## Y2Rh3PdGe4 (P-4m2)
r2SCAN results
σ_abs/V for a small spherical nanoparticle in water at λ = 400–700 nm: 23 μm²/μm³
σ_abs/V for a small spherical nanoparticle in water at λ = 700–1350 nm: 5.8 μm²/μm³

## Ag7Au2 (P-62m)
r2SCAN results
σ_abs/V for a small spherical nanoparticle in water at λ = 400–700 nm: 45 μm²/μm³
σ_abs/V for a small spherical nanoparticle in water at λ = 700–1350 nm: 0.82 μm²/μm³

## AgCa2Cu2 (P4/mbm)
r2SCAN results
σ_abs/V for a small spherical nanoparticle in water at λ = 400–700 nm: 35 μm²/μm³
σ_abs/V for a small spherical nanoparticle in water at λ = 700–1350 nm: 4.8 μm²/μm³

## Ba3Pd2Zn9 (Immm)
r2SCAN results
σ_abs/V for a small spherical nanoparticle in water at λ = 400–700 nm: 25 μm²/μm³
σ_abs/V for a small spherical nanoparticle in water at λ = 700–1350 nm: 5.0 μm²/μm³